First-principles data

Task: estimate the PBEsol result for a neutral Ti vacancy (V_Ti) (3-fold site) in Ti₃SiN₂ (P6₃/mmc) (supercell of 48 atoms).
Answer: D(E) averaged from about 0.4 eV below to about 0.4 eV above EF 0.394 states/eV per atom

Q: What does PBEsol give for substitutional Br on the Te site (Br_Te) in NiAs-type PdTe (1/16 substitution)?
A: The D(E) averaged from about 0.4 eV below to about 0.4 eV above EF is 0.525 states/eV per atom.

Q: What does r²SCAN give for GeSiC (P1)?
A: The D(E) averaged from about 0.4 eV below to about 0.4 eV above EF is 0.137 states/eV per atom.

Task: estimate the r²SCAN result for substitutional Se on the P site (Se_P) in CaNi₄AsP₂ (P4/mmm) (1/8 substitution).
Answer: D(E) averaged from about 0.4 eV below to about 0.4 eV above EF 0.575 states/eV per atom

Q: What does rev-vdW-DF2 give for substitutional Cl on the S site (Cl_S) (site 1 of 2) in Pt₂S₂SeTe (P2₁/m) (1/8 substitution)?
A: The D(E) averaged from about 0.4 eV below to about 0.4 eV above EF is 0.347 states/eV per atom.

Task: estimate the HSE12 result for substitutional Nb on the vanadium site (Nb_V) in Ba₂VS₄ (P2₁/m) (1/4 substitution).
Answer: D(E) averaged from about 0.4 eV below to about 0.4 eV above EF 0.000 states/eV per atom, total spin moment ms of the cell 4 μ_B and maximum local spin moment 1.735 μ_B

Task: estimate the optB88-vdW result for W₃MoSi₈ (Cmmm).
Answer: D(E) averaged from about 0.4 eV below to about 0.4 eV above EF 0.129 states/eV per atom

Q: What does HISS give for IrPt₂S₆ (C2/m)?
A: The D(E) averaged from about 0.4 eV below to about 0.4 eV above EF is 0.281 states/eV per atom.

Task: estimate the r²SCAN result for substitutional Ir on the Nb site (Ir_Nb) (6-fold site) in Nb₃Si₂ (P4/mbm) (1/18 substitution).
Answer: D(E) averaged from about 0.4 eV below to about 0.4 eV above EF 0.512 states/eV per atom

Task: estimate the MS2 result for Zr₂Si₂TeSe (P4mm).
Answer: D(E) averaged from about 0.4 eV below to about 0.4 eV above EF 0.185 states/eV per atom

Task: estimate the r²SCAN result for substitutional Au on the Pd site (Au_Pd) in Rh₂Pd (P3̄m1) (1/9 substitution).
Answer: D(E) averaged from about 0.4 eV below to about 0.4 eV above EF 1.525 states/eV per atom

Task: estimate the r2SCAN+rVV10 result for substitutional Zr on the Ti site (Zr_Ti) (15-fold site) in Ti₃PtO (I4/mcm) (16.7% Zr substitution).
Answer: D(E) averaged from about 0.4 eV below to about 0.4 eV above EF 0.920 states/eV per atom